Calculated properties

hybrid DFT (HSE06) gives P incorporated on the Bi sublattice in rhombohedral AlBiO3 (No. 161) (1/8 substitution) (remark: doubtful: it includes the strain energy of another functional's geometry) a substitutional energy of -0.59 eV.
DFT-PBEsol predicts that Hf incorporated on the Sc sublattice in ScSrSb (No. 139) (1/10 substitution) (remark: doubtful: the cells may be in different spin or electronic states, so their differences needn't come from the stated change) has a substitutional energy of 0.77 eV.
DFT (r2SCAN) predicts that Se substituting for Te in stannite Cu2CdSiTe4 (I-42m) (1 in 16) has a substitutional energy of -0.35 eV.
PET-OMat-S (machine-learned potential) predicts that Cd incorporated on the Y sublattice in A-type yttrium oxide (1/18 substitution) has a substitutional energy of 6.92 eV.
DFT (r2SCAN) gives Zn substituting for Ge in Ni2Ge (P63/mmc) (1 in 12) a substitutional energy of 0.07 eV.
hybrid DFT (HSE06) gives Al incorporated on the Ge sublattice in In2Ag2GeSe6 (No. 9) (1/4 substitution) a substitutional energy of -0.43 eV.
DFT (r2SCAN) gives S incorporated on the Cl sublattice (site 1 of 2) in AuCs4HCl2 (No. 10) (1/8 substitution) a substitutional energy of 3.27 eV.
PET-MAD-S 1.6 (machine-learned potential) gives I incorporated on the Te sublattice in Pb3S2Te (No. 2) (1/4 substitution) a substitutional energy of -0.01 eV.